| formula | space group | theory | K0 [GPa] |
|---|---|---|---|
| LaZr2N3 | I4/mmm, no. 139 | MACE-MPA-0 (machine-learned potential) | 175 |
| Cu4AgIn | Cmmm, no. 65 | GGA-PBEsol | 134 |